The (100) surface plane of MnAg3S4 in I-42m (film 8.4 angstroms in thickness) was studied in HSE (remark: doubtful: it includes the strain energy of another functional's geometry), where its surface energy equals 0.3 J/m².
Within PET-OMAD-S (machine-learned potential), the (11-20) surface plane of CuTiGe in P63mc (film 4.1 angstroms in thickness) is found to have a surface energy of 1.6 J/m².
Within r²SCAN, the (100) surface of MnFeAl in P4/nmm (4.2 Å film) is found to have a surface energy of 2.0 J/m².
The (110) surface plane of SrAuAs in I41md (film 7.7 angstroms in thickness) was studied in r²SCAN, where its surface energy equals 0.6 J/m².